compound & system & theory & remark & result \\
\hline
shorted metal-ferroelectric-metal structure of Pca2_1 Hf0.5Zr0.5O2(111) with Ru(0001) as top and bottom electrodes & 6 cation planes thick, ordered alloy, hcp Ru strained to fit the film, abrupt single-domain model, polarization counted from cubic fluorite, with 1 O removed for each outermost cation at its top interface, polarized away from the top interface, at the interface that the polarization points toward & r2SCAN+rVV10 & not checked against measurements & distance from the film's outermost cations to the electrode's first plane 2.79 Å; buckling of the electrode's first plane 0.16 Å; Bader charge of the nearer half of the electrode -0.89 e/nm²; mean Bader charge of the film's outermost O -1.27 e; greatest height of the film's O beyond its outermost cations 0.78 Å \\
(001)-oriented polar orthorhombic Hf0.5Zr0.5O2 (space group Pca2_1) between short-circuited titanium-terminated TiN(111) electrodes & 8 cation planes thick, ordered alloy, rock-salt TiN strained to fit the film, abrupt single-domain model, polarization counted from cubic fluorite, with 1/2 F added for each outermost cation at its top interface, polarized toward the top interface, at the interface that the polarization points toward & r2SCAN+rVV10 & not checked against measurements; the film reconstructed here & distance from the film's outermost cations to the electrode's first plane 2.65 Å; buckling of the electrode's first plane 0.25 Å; Bader charge of the nearer half of the electrode 6.78 e/nm²; mean Bader charge of the film's outermost F -0.82 e; mean Bader charge of the film's outermost O -1.41 e; greatest height of the film's F beyond its outermost cations 1.46 Å \\
a shorted capacitor of polar (Pca21) Hf0.5Zr0.5O2 (111) between Ir(111) electrodes & 6 cation planes thick, ordered alloy, fcc Ir strained to fit the film, abrupt single-domain model, polarization counted from cubic fluorite, at the interface that the polarization points away from & r2SCAN+rVV10 & not checked against measurements & distance from the film's outermost cations to the electrode's first plane 2.95 Å; buckling of the electrode's first plane 0.16 Å; Bader charge of the nearer half of the electrode 0.71 e/nm²; mean Bader charge of the film's outermost O -1.21 e; greatest height of the film's O beyond its outermost cations 1.02 Å \\
Pt(001)/P4mm-KNbO3(001)/Pt(001) junction in short circuit & 17 cation planes thick, ending in NbO2, fcc Pt strained to fit the film, abrupt single-domain model, at the interface that the polarization points toward & r2SCAN+rVV10 & not checked against measurements & distance from the film's outermost cations to the electrode's first plane 2.07 Å; buckling of the electrode's first plane 0.00 Å; Bader charge of the nearer half of the electrode -1.06 e/nm²; mean Bader charge of the film's outermost O -1.13 e; greatest height of the film's O beyond its outermost cations -0.15 Å \\
short-circuited capacitor of tetragonal P4mm BaTiO3(001) with Ru-terminated RuAl(001) electrodes & 17 cation planes thick, ending in BaO, CsCl-type RuAl strained to fit the film, abrupt single-domain model, at the interface that the polarization points toward & r2SCAN+rVV10 & not checked against measurements; the electrode is strained by up to 5.9% & distance from the film's outermost cations to the electrode's first plane 2.53 Å; buckling of the electrode's first plane 0.27 Å; Bader charge of the nearer half of the electrode -0.53 e/nm²; mean Bader charge of the film's outermost O -1.24 e; greatest height of the film's O beyond its outermost cations 0.04 Å \\
SrVO3(001)/wz-AlN(0001)/SrVO3(001) heterostructure in short circuit with VO2 electrode termination at both interfaces & 8 cation planes thick, cubic perovskite SrVO3 strained to fit the film, abrupt single-domain model, at the interface that the polarization points toward & r2SCAN+rVV10 & not checked against measurements; an electrode reconstructed & distance from the film's outermost cations to the electrode's first plane 2.07 Å; buckling of the electrode's first plane 1.37 Å; Bader charge of the nearer half of the electrode -5.76 e/nm²; mean Bader charge of the film's outermost N -2.39 e; greatest height of the film's N beyond its outermost cations -0.46 Å \\
short-circuited capacitor of tetragonal P4mm KNbO3(001) with Ir-terminated IrAl(001) electrodes & 17 cation planes thick, ending in KO, CsCl-type IrAl strained to fit the film, abrupt single-domain model, at the interface that the polarization points away from & r2SCAN+rVV10 & not checked against measurements; the electrode is strained by up to 6.1% & distance from the film's outermost cations to the electrode's first plane 2.54 Å; buckling of the electrode's first plane 0.25 Å; Bader charge of the nearer half of the electrode 1.76 e/nm²; mean Bader charge of the film's outermost O -1.10 e; greatest height of the film's O beyond its outermost cations 0.42 Å \\
w-GaN(0001) parallel-plate capacitor (NiAl(110) plates, shorted, V = 0) & 8 cation planes thick, CsCl-type NiAl strained to fit the film, abrupt single-domain model, at the interface that the polarization points toward & r2SCAN+rVV10 & not checked against measurements & distance from the film's outermost cations to the electrode's first plane 2.37 Å; buckling of the electrode's first plane 0.24 Å; Bader charge of the nearer half of the electrode -0.98 e/nm²; mean Bader charge of the film's outermost N -1.58 e; greatest height of the film's N beyond its outermost cations -0.67 Å \\
shorted MIM structure with TiN(001) plates and a (001)-oriented P4mm BaTiO3 insulator & 17 cation planes thick, ending in TiO2, rock-salt TiN strained to fit the film, abrupt single-domain model, at the interface that the polarization points toward & r2SCAN+rVV10 & not checked against measurements; the electrode is strained by up to 6.1% & distance from the film's outermost cations to the electrode's first plane 2.10 Å; buckling of the electrode's first plane 0.22 Å; Bader charge of the nearer half of the electrode 2.35 e/nm²; mean Bader charge of the film's outermost O -1.30 e; greatest height of the film's O beyond its outermost cations 0.01 Å \\
short-circuited metal-insulator-metal stack (metal: Pt(111), insulator: wurtzite Al0.67Sc0.33N(0001)) & 6 cation planes thick, ordered alloy with zigzag chains of the rarer cation, fcc Pt strained to fit the film, abrupt single-domain model, at the interface that the polarization points toward & r2SCAN+rVV10 & not checked against measurements & distance from the film's outermost cations to the electrode's first plane 2.42 Å; buckling of the electrode's first plane 0.07 Å; Bader charge of the nearer half of the electrode -5.31 e/nm²; mean Bader charge of the film's outermost N -2.18 e; greatest height of the film's N beyond its outermost cations -0.47 Å \\
a shorted capacitor of polar (Pca21) Hf0.5Zr0.5O2 (001) between Mo(110) electrodes & 8 cation planes thick, ordered alloy, bcc Mo strained to fit the film, abrupt single-domain model, polarization counted from cubic fluorite, with 1/2 O removed for each outermost cation at its top interface, polarized toward the top interface, at the interface that the polarization points away from & r2SCAN+rVV10 & not checked against measurements & distance from the film's outermost cations to the electrode's first plane 2.77 Å; buckling of the electrode's first plane 0.28 Å; Bader charge of the nearer half of the electrode 2.97 e/nm²; mean Bader charge of the film's outermost O -1.25 e; greatest height of the film's O beyond its outermost cations 1.47 Å \\
shorted SrRuO3(001)/PbTiO3(001)/SrRuO3(001) MFM stack (tetragonal P4mm ferroelectric, SrO electrode termination) & 17 cation planes thick, ending in TiO2, cubic perovskite SrRuO3 strained to fit the film, abrupt single-domain model, with Zr in place of all the outermost cations at its top interface, polarized toward the top interface, at the interface that the polarization points toward & r2SCAN+rVV10 & not checked against measurements & distance from the film's outermost cations to the electrode's first plane 2.23 Å; buckling of the electrode's first plane 0.43 Å; Bader charge of the nearer half of the electrode -1.50 e/nm²; mean Bader charge of the film's outermost O -1.34 e; greatest height of the film's O beyond its outermost cations -0.44 Å \\
short-circuited metal-insulator-metal stack (metal: Al(111), insulator: wurtzite Al0.67Sc0.33N(0001)) & 8 cation planes thick, ordered alloy with zigzag chains of the rarer cation, fcc Al strained to fit the film, abrupt single-domain model, with 1/3 F added for each outermost cation at its top interface, polarized away from the top interface, at the interface that the polarization points away from & r2SCAN+rVV10 & not checked against measurements; an electrode reconstructed & distance from the film's outermost cations to the electrode's first plane 3.25 Å; buckling of the electrode's first plane 1.57 Å; Bader charge of the nearer half of the electrode 8.32 e/nm²; mean Bader charge of the film's outermost F -1.00 e; mean Bader charge of the film's outermost N -2.23 e; greatest height of the film's F beyond its outermost cations 2.80 Å \\
a shorted capacitor of polar (Pca21) Hf0.5Zr0.5O2 (001) between W(110) electrodes & 8 cation planes thick, ordered alloy, bcc W strained to fit the film, abrupt single-domain model, polarization counted from cubic fluorite, with 1/2 O removed for each outermost cation at its top interface, polarized away from the top interface, at the interface that the polarization points away from & r2SCAN+rVV10 & not checked against measurements & distance from the film's outermost cations to the electrode's first plane 2.73 Å; buckling of the electrode's first plane 0.26 Å; Bader charge of the nearer half of the electrode -0.32 e/nm²; mean Bader charge of the film's outermost O -1.27 e; greatest height of the film's O beyond its outermost cations 1.33 Å \\
a shorted capacitor of wurtzite GaN (0001) between Ni(111) electrodes & 8 cation planes thick, fcc Ni strained to fit the film, abrupt single-domain model, at the interface that the polarization points toward & r2SCAN+rVV10 & not checked against measurements; the film reconstructed here & distance from the film's outermost cations to the electrode's first plane 2.24 Å; buckling of the electrode's first plane 0.14 Å; Bader charge of the nearer half of the electrode -1.94 e/nm²; mean magnetic moment in the electrode's first plane 0.56 μB; mean Bader charge of the film's outermost N -1.55 e; greatest height of the film's N beyond its outermost cations -0.70 Å \\
short-circuited metal-insulator-metal stack (metal: Al(111), insulator: wurtzite AlN(0001)) & 8 cation planes thick, fcc Al strained to fit the film, abrupt single-domain model, at the interface that the polarization points away from & r2SCAN+rVV10 & not checked against measurements; an electrode reconstructed & distance from the film's outermost cations to the electrode's first plane 2.85 Å; buckling of the electrode's first plane 2.01 Å; Bader charge of the nearer half of the electrode 6.88 e/nm²; mean Bader charge of the film's outermost N -2.41 e; greatest height of the film's N beyond its outermost cations 0.61 Å \\
a shorted capacitor of tetragonal (P4mm) PbTiO3 (001) between Pt(001) electrodes & 17 cation planes thick, ending in TiO2, at -1% biaxial strain, fcc Pt strained to fit the film, abrupt single-domain model, at the interface that the polarization points toward & r2SCAN+rVV10 & not checked against measurements & distance from the film's outermost cations to the electrode's first plane 2.11 Å; buckling of the electrode's first plane 0.00 Å; Bader charge of the nearer half of the electrode -2.48 e/nm²; mean Bader charge of the film's outermost O -1.19 e; greatest height of the film's O beyond its outermost cations -0.49 Å \\
shorted SrRuO3(001)/BaTiO3(001)/SrRuO3(001) MFM stack (tetragonal P4mm ferroelectric, RuO2 electrode termination) & 17 cation planes thick, ending in BaO, cubic perovskite SrRuO3 strained to fit the film, abrupt single-domain model, with La in place of all the outermost cations at its top interface, polarized away from the top interface, at the interface that the polarization points toward & r2SCAN+rVV10 & not checked against measurements & distance from the film's outermost cations to the electrode's first plane 1.95 Å; buckling of the electrode's first plane 0.01 Å; Bader charge of the nearer half of the electrode -2.26 e/nm²; mean Bader charge of the film's outermost O -1.19 e; greatest height of the film's O beyond its outermost cations -0.14 Å \\
a shorted capacitor of polar (Pca21) Hf0.5Zr0.5O2 (001) between B-ended ZrB2(0001) electrodes & 8 cation planes thick, ordered alloy, AlB2-type ZrB2 strained to fit the film, abrupt single-domain model, polarization counted from cubic fluorite, at the interface that the polarization points away from & r2SCAN+rVV10 & not checked against measurements & distance from the film's outermost cations to the electrode's first plane 2.44 Å; buckling of the electrode's first plane 0.43 Å; Bader charge of the nearer half of the electrode 5.06 e/nm²; mean Bader charge of the film's outermost O -1.57 e; greatest height of the film's O beyond its outermost cations 1.37 Å \\
a shorted capacitor of tetragonal (P4mm) PbTiO3 (001) between Ir-ended IrAl(001) electrodes & 17 cation planes thick, ending in PbO, CsCl-type IrAl strained to fit the film, abrupt single-domain model, at the interface that the polarization points away from & r2SCAN+rVV10 & not checked against measurements; the electrode is strained by up to 8.3% & distance from the film's outermost cations to the electrode's first plane 2.62 Å; buckling of the electrode's first plane 0.22 Å; Bader charge of the nearer half of the electrode 1.19 e/nm²; mean Bader charge of the film's outermost O -1.05 e; greatest height of the film's O beyond its outermost cations 0.57 Å \\
SrMoO3(001)/wz-Al0.67Sc0.33N(0001)/SrMoO3(001) heterostructure in short circuit with MoO2 electrode termination at both interfaces & 8 cation planes thick, ordered alloy with zigzag chains of the rarer cation, cubic perovskite SrMoO3 strained to fit the film, single domain, polarity named as it started, at the interface that the polarization points toward & r2SCAN+rVV10 & not checked against measurements; the film didn't stay uniform, so its phase and any polarization are only the starting ones; an electrode reconstructed; an interface reacted & distance from the film's outermost cations to the electrode's first plane 1.94 Å; buckling of the electrode's first plane 0.32 Å; Bader charge of the nearer half of the electrode -4.26 e/nm²; mean Bader charge of the film's outermost N -2.19 e; greatest height of the film's N beyond its outermost cations -0.21 Å \\
(0001)-oriented wurtzite Al0.67Sc0.33N between short-circuited titanium-terminated TiN(111) electrodes & 8 cation planes thick, ordered alloy with zigzag chains of the rarer cation, rock-salt TiN strained to fit the film, abrupt single-domain model, with 1/3 N removed for each outermost cation at its top interface, polarized away from the top interface, at the interface that the polarization points toward & r2SCAN+rVV10 & not checked against measurements; the electrode is strained by up to 5.6% & distance from the film's outermost cations to the electrode's first plane 2.60 Å; buckling of the electrode's first plane 0.20 Å; Bader charge of the nearer half of the electrode -0.02 e/nm²; mean Bader charge of the film's outermost N -2.23 e; greatest height of the film's N beyond its outermost cations -0.53 Å \\
(0001)-oriented wurtzite GaN between short-circuited titanium-terminated TiC(111) electrodes & 8 cation planes thick, rock-salt TiC strained to fit the film, abrupt single-domain model, at the interface that the polarization points away from & r2SCAN+rVV10 & not checked against measurements & distance from the film's outermost cations to the electrode's first plane 2.66 Å; buckling of the electrode's first plane 0.00 Å; Bader charge of the nearer half of the electrode 5.57 e/nm²; mean Bader charge of the film's outermost N -1.66 e; greatest height of the film's N beyond its outermost cations 0.64 Å \\
(0001)-oriented wurtzite Al0.67Sc0.33N between short-circuited ruthenium-terminated RuAl(001) electrodes & 8 cation planes thick, ordered alloy with zigzag chains of the rarer cation, CsCl-type RuAl strained to fit the film, abrupt single-domain model, at the interface that the polarization points toward & r2SCAN+rVV10 & not checked against measurements; the electrode is strained by up to 5.5% & distance from the film's outermost cations to the electrode's first plane 1.93 Å; buckling of the electrode's first plane 0.31 Å; Bader charge of the nearer half of the electrode -4.49 e/nm²; mean Bader charge of the film's outermost N -2.14 e; greatest height of the film's N beyond its outermost cations -0.37 Å \\